Computed values

C15 Ir2Ca(3 3 1) slab (space group Fd-3m, no. 227) by r2SCAN meta-GGA => surface energy σ 1.86 J/m²
Sn6GaTe8(01-12) slab (space group R-3, no. 148) by r²SCAN+rVV10 => surface energy σ 0.27 J/m²
BTe(0001) slab (space group P6_3/mmc, no. 194) by r²SCAN+rVV10 => surface energy σ 0.15 J/m²
Ba3SrSb2O9 (space group P63/m), (0001) surface by r2SCAN meta-GGA => surface energy σ 0.91 J/m²
half-Heusler SnRhTi(3 1 1) slab by r2SCAN meta-GGA => surface energy σ 1.33 J/m²
CrFeY2O6(2 1 -1) slab (space group P2_1/c, no. 14) by r2SCAN meta-GGA => surface energy σ 1.47 J/m²
Sn7GaBe8As16(1 0 2) slab (space group I-4, no. 82) by r2SCAN meta-GGA => surface energy σ 0.80 J/m²
spinel Fe2MnO4(1 0 0) slab (space group Fd-3m, no. 227) by r²SCAN+U+rVV10 => surface energy σ 1.49 J/m²
Si3P4(0 0 1) slab (space group I-42m, no. 121) by r2SCAN meta-GGA => surface energy σ 0.78 J/m²
Au6Ca(1 1 2) slab (space group C2/c, no. 15) by r2SCAN meta-GGA => surface energy σ 0.89 J/m²
Al2NiY(0 4 1) slab (space group Cmcm, no. 63), non-spin-polarized by DFT (PBEsol) => surface energy σ 1.62 J/m²
W2Zr(1 1 0) slab (space group Fd-3m, no. 227) by DFT (PBEsol) => surface energy σ 3.25 J/m²
YPd2Cu2Ag (space group Imm2), (011) surface by r2SCAN meta-GGA => surface energy σ 1.44 J/m²
GaZr3O(1 3 0) slab (space group Cmcm, no. 63) by r²SCAN+rVV10 => surface energy σ 1.81 J/m²
Pb2NaSe3(1 0 5) slab (space group Immm, no. 71) by r²SCAN+rVV10 => surface energy σ 0.40 J/m²
Ho2NBr2(0001) slab (space group R-3m, no. 166) by r²SCAN+rVV10 => surface energy σ 0.14 J/m²
Ti5Al2CN2 (space group R-3m), (10-11) surface by r2SCAN meta-GGA => surface energy σ 2.13 J/m²
Y3Si5(0 1 1) slab (space group Fdd2, no. 43) by r2SCAN meta-GGA => surface energy σ 1.04 J/m²
Zr3Hf6N(3 3 1) slab (space group Cmc2_1, no. 36) by r2SCAN meta-GGA => surface energy σ 1.97 J/m²
Ir2SrO6(0001) slab (space group P-31m, no. 162) by r2SCAN meta-GGA (remark: may be polar) => surface energy σ 1.08 J/m²
CuAl (space group Pm-3m), (221) surface by r2SCAN meta-GGA => surface energy σ 1.02 J/m²
AlIn7Sb8(3 3 1) slab (space group F-43m, no. 216) by r²SCAN+rVV10 (remark: may be polar) => surface energy σ 0.69 J/m²
In2TeSe(10-13) slab (space group P-6m2, no. 187) by r2SCAN meta-GGA => surface energy σ 0.40 J/m²
orthorhombic perovskite ZrCaO3(1 0 1) slab by r²SCAN+rVV10 => surface energy σ 1.54 J/m²